O8P2RbV in P2_1/c, Ti(V) center by r²SCAN with HSE06 band edges → (+/0) charge transition level above the VBM 1.05 eV, (+/0) charge transition level below the CBM 2.44 eV, (0/-) charge transition level above the VBM 1.62 eV, (0/-) charge transition level below the CBM 1.87 eV
m-hafnium oxide, C(O)-C(O) complex by HSE (remark: C_O–C_O(+6) may not be converged; C_O–C_O(+4) has rearranged away from the named sites; a level of C_O–C_O may be missing) → (6+/4+) charge transition level above the VBM 1.84 eV, (6+/4+) charge transition level below the CBM 3.85 eV
BeCd4Se5 in I-4, In(Cd) center by DD-RSH-CAM → (+/0) charge transition level above the VBM 2.42 eV, (+/0) charge transition level below the CBM 0.02 eV
wadsleyite (Mg2SiO4) in Imma, Mg on Si's site by r²SCAN with HSE06 band edges (remark: further charges may be stable) → (-/2-) charge transition level above the VBM 2.84 eV, (-/2-) charge transition level below the CBM 3.79 eV
C-type yttrium oxide, N(O)-V(O) complex by PBE0 (remark: N_O–v_O(+6) has rearranged away from the named sites; N_O–v_O(+6) may not be converged; N_O–v_O(+5) may not be converged) → (6+/5+) charge transition level above the VBM 0.73 eV
As3Ga4Sb in P-43m, As(i) center by r²SCAN+rVV10 with HSE06 band edges → (0/-) charge transition level above the VBM 0.50 eV, (0/-) charge transition level below the CBM 0.33 eV
Cd2SeTe2Zn in Cmc2_1, N(Te) center by r²SCAN+rVV10 with HSE06 band edges → (0/-) charge transition level above the VBM 0.06 eV, (0/-) charge transition level below the CBM 1.69 eV
huntite-type neodymium gallium borate, V(Nd) center by r²SCAN with HSE06 band edges (remark: further charges may be stable; 4f levels left out) → (2-/3-) charge transition level above the VBM 2.15 eV, (2-/3-) charge transition level below the CBM 4.50 eV
lead tetraborate (PbB4O7) in Pmn2_1, Tl(Pb) center by HSE → (+/0) charge transition level above the VBM 0.97 eV, (+/0) charge transition level below the CBM 4.65 eV, (0/-) charge transition level above the VBM 1.57 eV, (0/-) charge transition level below the CBM 4.06 eV
rutile tin dioxide in P4_2/mnm, S(O) center by r²SCAN with HSE06 band edges → (+/0) charge transition level above the VBM 1.13 eV, (+/0) charge transition level below the CBM 1.71 eV
Ag2Ta4O11 in R-3c, C on O's site, site 36f at 0.03 0.28 0.53 by HSE (remark: further charges may be stable) → (4+/2-) charge transition level above the VBM 2.44 eV, (4+/2-) charge transition level below the CBM 1.69 eV
SrB2S4 in P21/c, B on S's site, site 4e at 0.47 0.2 0.06 by HSE (remark: further charges may be stable) → (3+/2+) charge transition level above the VBM 0.22 eV, (3+/2+) charge transition level below the CBM 3.60 eV, (2+/+) charge transition level above the VBM 0.29 eV, (2+/+) charge transition level below the CBM 3.54 eV, (+/-) charge transition level above the VBM 2.29 eV, (+/-) charge transition level below the CBM 1.53 eV
LiSe2Tb in R-3m, Li(Tb) center by DD-RSH-CAM (remark: further charges may be stable; 4f levels left out) → (0/2-) charge transition level above the VBM 0.78 eV, (0/2-) charge transition level below the CBM 1.88 eV
barium zinc pyrophosphate (BaZnP2O7) in P-1, Ba(i) center by DD-RSH-CAM (remark: further charges may be stable) → (2+/+) charge transition level above the VBM 5.25 eV, (2+/+) charge transition level below the CBM 3.72 eV, (+/0) charge transition level above the VBM 6.12 eV, (+/0) charge transition level below the CBM 2.85 eV
BiO6VZn2 in P-1, Vac(Zn) center, site 2i at 0.28 0.91 0.59 by HSE (remark: further charges may be stable) → (2+/+) charge transition level above the VBM 1.09 eV, (2+/+) charge transition level below the CBM 2.96 eV, (+/2-) charge transition level above the VBM 1.34 eV, (+/2-) charge transition level below the CBM 2.70 eV
Nb2S9 in P-1, F(S) center, site 2i at 0.4 0.09 0.21 by DD-RSH-CAM → (0/-) charge transition level above the VBM 0.86 eV, (0/-) charge transition level below the CBM 1.54 eV
BaN8OSi6 in Imm2, S(N) center, site 4c at 0.23 0 0.44 by r²SCAN with HSE06 band edges → (+/-) charge transition level above the VBM 4.46 eV, (+/-) charge transition level below the CBM 1.16 eV
skutterudite IrP3 in Im-3, Si on P's site by HSE → (0/-) charge transition level above the VBM 0.00 eV, (0/-) charge transition level below the CBM 0.72 eV
BFMg2O3 in Pnma, F(O) center, site 4c at 0.03 0.25 0.86 by DD-RSH-CAM → (+/-) charge transition level above the VBM 6.79 eV, (+/-) charge transition level below the CBM 2.48 eV
KLaNaNbO5 in P4/nmm, V(Na) center by DD-RSH-CAM → (3+/2+) charge transition level above the VBM 2.09 eV, (3+/2+) charge transition level below the CBM 4.67 eV
indium phosphide (InP), Sr(In) center by r²SCAN+rVV10 with HSE06 band edges → (0/-) charge transition level above the VBM 0.47 eV, (0/-) charge transition level below the CBM 0.95 eV
AgAlCd2S4 in I-42m, Dy(Cd) center by r²SCAN with HSE06 band edges (remark: 4f levels left out) → (+/0) charge transition level above the VBM 2.43 eV, (+/0) charge transition level below the CBM 0.04 eV
cubic indium germanate, H(i) center by DD-RSH-CAM → (+/0) charge transition level above the VBM 4.15 eV, (+/0) charge transition level below the CBM 0.00 eV
indium formate (C3H3InO6) in P6_3, N(O) center, site 6c at 0.02 0.58 0.76 by HSE → (+/-) charge transition level above the VBM 3.66 eV, (+/-) charge transition level below the CBM 3.15 eV
molybdenum trioxide-II, Cl(O) center, site 2e at 0.23 0.25 0.45 by r²SCAN+rVV10 with HSE06 band edges (remark: further charges may be stable) → (+/0) charge transition level above the VBM 2.15 eV, (+/0) charge transition level below the CBM 1.13 eV
wurtzite BeO in P63mc, B on Be's site next to a vacancy of Be by r²SCAN → (2+/+) charge transition level above the VBM -0.45 eV, (+/0) charge transition level above the VBM 0.57 eV, (0/-) charge transition level above the VBM 1.28 eV, (-/3-) charge transition level above the VBM 7.53 eV
distorted antiperovskite AsCa3N, Li(Ca) center, site 8d at 0.22 0.02 0.72 by HSE → (0/-) charge transition level above the VBM 0.00 eV, (0/-) charge transition level below the CBM 1.70 eV
As4BeSn2Zn in I-4, Li(Zn) center by r²SCAN with HSE06 band edges → (0/-) charge transition level above the VBM 0.03 eV, (0/-) charge transition level below the CBM 1.12 eV
α-calcium hydride, Ca(i) center by HSE → (2+/+) charge transition level above the VBM 3.02 eV, (2+/+) charge transition level below the CBM 1.04 eV, (+/0) charge transition level above the VBM 3.29 eV, (+/0) charge transition level below the CBM 0.76 eV
BaGaNdO4 in P2_12_12_1, H(i) center by r²SCAN with HSE06 band edges (remark: 4f levels left out) → (+/-) charge transition level above the VBM 3.24 eV, (+/-) charge transition level below the CBM 2.24 eV
B2BaSe4 in Cc, V(B) center, site 4a at 0.31 0.14 0.59 by HSE → (-/2-) charge transition level above the VBM 2.24 eV, (-/2-) charge transition level below the CBM 0.68 eV, (2-/3-) charge transition level above the VBM 2.28 eV, (2-/3-) charge transition level below the CBM 0.65 eV
CuGePS in R3m, V(Ge) center by r²SCAN with HSE06 band edges → (0/-) charge transition level above the VBM 0.05 eV, (0/-) charge transition level below the CBM 0.59 eV, (-/2-) charge transition level above the VBM 0.19 eV, (-/2-) charge transition level below the CBM 0.45 eV